Computed values

Formula; Space group; Case; Functional; Remark; Result
CdZn5SSe5; P3m1; uniaxially strained by -2.4% along [11-20]; GLLB-SC; -; computed Eg (direct) 2.071 eV
YGa2AlN4; I-4; -; DFT (LDA); doubtful: it includes the strain energy of another functional's geometry; heat of formation -1.1 eV atom⁻¹
FeCo2Ga; P4/mmm; -; PET-OMat-S (machine-learned potential); -; "single-crystal elastic constant C44 123.7 GPa; Poisson's ratio (Hill) 0.301; longitudinal sound velocity vl (polycrystalline) 5.780 km s⁻¹; isotropic aggregate VS 3.084 km s⁻¹; Debye temperature (elastic) 451.2 K"
Sb2Ga2S5Se; C2; -; DFT-PBEsol; -; "directionally averaged hole effective mass (harmonic mean) 0.677 m₀; Voigt–Reuss–Hill shear modulus 14.38 GPa; VRH Young's modulus 37.85 GPa; Poisson's ratio (Hill) 0.316; longitudinal sound velocity vl (polycrystalline) 3.546 km s⁻¹"
CoSn2; I4/mcm; uniaxially strained by -2.25% along [001]; DFT-PBEsol; -; computed band gap Eg 0.0 eV
HfZrZn12In2; I4/mmm; using the HfZrPd12In2 cell parameters; DFT-HSE06; -; computed band gap Eg 0.0 eV
MnFe; P-6m2; ordered P-6m2 structure with 64% unlike-atom pairs; MACE-MPA-0 (machine-learned potential); -; relative energy vs. P-3m1 ordering 79.41 meV atom⁻¹
Na2TaVS4; P-6m2; -; DFT-r2SCAN; doubtful: the cell isn't fully relaxed; volume per atom 17 Å3/atom
YLiGa; C2/m; -; AM05; -; N(E) within ~0.2 eV of EF 0.559 states/eV per atom
MgHfPtZn; P4/nmm; -; DFT-r2SCAN; -; N(E) within ~0.4 eV of EF 0.380 states/eV per atom
Mg4RhCu2Ag; R-3m; -; DFT-r2SCAN; -; heat of formation -0.2 eV atom⁻¹
GeAt2; P63mc; using the SnAt2 cell parameters; rev-vdW-DF2; -; average electron effective mass 0.22 m₀